DFT results

formula & space group & functional & spin polarisation of the current, negative for the minority spin [%] & lowest plasma frequency of any direction [eV] & highest plasma frequency of any direction [eV] & resistivity times mean free path [10⁻¹⁶ Ω m²] & resistivity times mean free path, along the best axis [10⁻¹⁶ Ω m²] & resistivity times mean free path, along the worst axis [10⁻¹⁶ Ω m²] \\
\hline
TaNiAl & Cmcm & r²SCAN & 0.00 & 1.71 & 2.10 & 31.5 & 28.9 & 37.7 \\